Calculated properties

rhombohedral Rb2KAg3Sb2 [No. 166] | DFT (r2SCAN) | calculated band gap E_g 1.6 eV